Q: What does PBEsol on HSE06 geometries give for a vacancy of Si in diamond cubic Si in Fd-3m (charge -1, spin 1/2, about C2v symmetry, nucleus: Si with 4 Si at 2.36 to 2.38 Å, 4.05 Å from the atom with the most spin, mean of 2 alike) (remark: not the lowest state that a search found; the ground state is unsure; rough, as it's sensitive to the k-mesh; the isotropic part lacks core polarization)?
A: The isotropic ²⁹Si hyperfine parameter A_iso is -12.1 MHz and the axial spin-dipolar term b of the ²⁹Si A-tensor (A∥ = a_iso + 2b) is -3.15 MHz.